the dissociation of Al(CH3CH(CH2)CH3)3F* into Al(CH3CH(CH2)CH3)2F* and CH3CH(CH2)CH3* on Al/Ru-terminated RuAl(110) was studied in RPBE//rev-vdW-DF2 (remark: this method puts whole depositions too far uphill), where its reaction energy (each species adsorbed separately) equals -1.03 eV. the reaction CCHCHCHCCHCHC* → CHCHCCHCHC* + CHC* on Pt(111) was studied in rev-vdW-DF2 (remark: not checked against measurements), where its reaction energy (each species adsorbed separately) equals 0.69 eV. The reaction O-H* + Ga(NMe2)3 → O-Ga(NMe2)2* + HNMe2 (first ligand exchange) on hydroxylated bixbyite In2O3(111), with 3.4 bridging OH per nm² (1.78 nm² cell) was studied in RPBE//r2SCAN+rVV10 (remark: not checked against measurements; the path is probably at a poor site), where its reaction energy (from the separated reactants to the separated products) equals -0.59 eV and its reaction energy (from the separated reactants to the adsorbed products, before desorption) equals -0.33 eV. The reaction O-H* + O-V(NMe2)3* → (O)2V(NMe2)2* + HNMe2 (later ligand exchange; following O-H* + V(NMe2)4 → O-V(NMe2)3* + HNMe2; the grafted V is bonded to one O of the surface) on non-crystalline SiO2 with 4.1 surface OH per nm² (slab model with a 1.45 nm² lateral cell) was studied in RPBE//r2SCAN+rVV10 (remark: not checked against measurements; one patch of a glass that a learned potential made), where its reaction energy (to the separated products) equals 0.02 eV, its reaction energy (to the separated products, at the best site found) equals -0.30 eV, its reaction energy (to the adsorbed products, before desorption) equals 0.23 eV and its desorption energy of the gaseous product equals -0.21 eV. Within HSE06-D3(BJ)//r2SCAN+rVV10, the reaction SiCl2* → SiCl* + Cl* (decomposition of an adsorbed fragment; the group's Cl moves to a surface Ge atom that is two bonds from its site) bridging the two atoms of one dimer (Ge and Ge) on otherwise adsorbate-free Ge(001)-(2×1) (slab model with a 2.56 nm² lateral cell) (remark: not checked against measurements) is found to have a reaction energy of 0.35 eV. Within RPBE//rev-vdW-DF2, CH3* → CH2* + H* on CH3-precovered Ir(211) (8.2 CH3/nm²) (slab area 1.09 × 10⁻¹⁴ cm² per cell) (remark: not checked against measurements; the layer rearranges into a higher form than its reference, and a lower one may exist) is found to have a reaction energy (each species adsorbed separately) of 0.08 eV. Within optB88-vdW//rev-vdW-DF2, Ta(CH3)3(NH2)Cl2(ads) → Ta(CH3)3Cl2(ads) + NH2(ads) on ε-TaN(10-11) (N termination) (remark: this method puts whole depositions too far uphill; a bond is so stretched that an adsorbate may be little more than its pieces; a pose with a barely broken bond is lower) is found to have a reaction energy (each species adsorbed separately) of -1.72 eV. The reaction Ti-O + HBr → Ti-Br + H-O of one molecule with one Ti-O bond in TiO2 in non-crystalline form (representative scissile bond of 1.77 Å, attacked Ti center 6-fold coordinated by O, departing O 2-fold by Ti with a bond angle of 155°) was studied in PBE0-D3(BJ) on r2SCAN+rVV10 geometries (remark: the same calculation in r2SCAN+rVV10 missed its lab check on reaction energies; a learned potential made the glass; other bonds change too; the search is unsure in glasses with a metal; the molecule splits at another bond first; the attacked bond doesn't fully break), where its reaction energy (from the free gas and the empty glass, negative if favourable) equals 1.57 eV. dissociation of adsorbed Si(CH3)(CHCH2) into adsorbed SiCH3 and CH2CH on the (101) surface of θ-CuAl2, Al/Cu-terminated was studied in rev-vdW-DF2 (remark: not checked against measurements; the surface itself rearranges), where its reaction energy (each species adsorbed separately) equals -0.07 eV. Within rev-vdW-DF2 on r2SCAN+rVV10 geometries, the reaction Te-O + H2O → Te-OH + H-O of one molecule with one Te-O bond in TeO2 in non-crystalline form (lowest located in a site search for this bond type) (remark: the same calculation in r2SCAN+rVV10 missed its lab check on reaction energies; a learned potential made the glass; the attacked bond doesn't fully break) is found to have a reaction energy (from the free gas and the empty glass, negative if favourable) of -0.47 eV. Within r2SCAN+rVV10, the etch step *TiF2 + *F → TiF3(g) (the Ti is an adatom, and takes F from the terrace) on Ti(0001) + 7.6 F nm⁻² (terrace) (periodic surface cell, 1.19 nm² in area) (remark: not checked against measurements; r2SCAN+rVV10's magnetism here may be an artefact; the open-shell product is less sure) is found to have a reaction energy (to the separated products) of 4.48 eV and a desorption energy of the gaseous product of 3.78 eV. Within rev-vdW-DF2, the surface reaction ZrF2* → ZrF* + F* on aluminum-terminated D023-ZrAl3(110) (remark: this method puts whole depositions too far uphill) is found to have a reaction energy (each species adsorbed separately) of 0.15 eV. Within RPBE//rev-vdW-DF2, the reaction cyclo[CCCHCHCHCH]* → CHCHCHCCCH* on Si-terminated hexagonal MoSi2(10-11) (remark: not checked against measurements) is found to have a reaction energy (each species adsorbed separately) of 0.64 eV. Within optB88-vdW//rev-vdW-DF2, NH3* → NH2* + H* on ethylbenzene-precovered Ru(10-15) (1.8 molecules/nm²) (1.69 nm² cell, PhEt: ethylbenzene) (remark: not checked against measurements) is found to have a reaction energy (each species adsorbed separately) of -0.76 eV. Within r2SCAN+rVV10, the reaction Si2H6(g) → SiH3* + SiH3* (dissociative adsorption; SiH3 goes to the P atom and SiH3 to the In atom) at the two atoms of one dimer (bare In and bare P) on clean InP(001)-2×4 with mixed dimers (2.77 nm² cell) (remark: not checked against measurements; the path's product lies well above the lowest) is found to have a reaction energy (from the separated reactants to the product) of -0.05 eV. The etch step *TaOCl2 + *Cl → TaOCl3(g) (the Ta is an adatom, and takes Cl from the terrace) on Ta(110) with 3.3 Cl per nm² on its terrace (1.23 nm² cell) was studied in r2SCAN+rVV10 (remark: not checked against measurements), where its reaction energy (to the separated products) equals 5.08 eV, its reaction energy (to the adsorbed products, before desorption) equals 0.90 eV, its desorption energy of the gaseous product equals 4.18 eV, its reaction energy (to the adsorbed product in its lowest form found) equals 0.50 eV and its desorption energy of the gaseous product (from its lowest adsorbed form found) equals 4.58 eV.